Formula & Symmetry & Case & Theory & Remark & Result \\
\hline
Fe₂CoPt & Cmcm & (001) slab, film thickness 4.1 Å & WC & doubtful: it includes the strain energy of another functional's geometry & surface energy 2.3 J/m² \\
Al3P2As & Imm2 & (010) surface, 5.9 Å film & r2SCAN meta-GGA & - & calculated band gap 0.5 eV \\
Au₃Zn & P6̄m2 & - & DFT (PBEsol) & - & density of states within about 0.4 eV of the Fermi level 0.308 states/eV per atom \\
Mo4GaSe8 & F-43m & - & MACE-MPA-0 (machine-learned potential) & - & formation energy -0.6 eV per atom \\